With r²SCAN, we obtain for the La2CuGa3(20-21) surface [P6/mmm, #191] an E_vac − EF of 3.53 eV.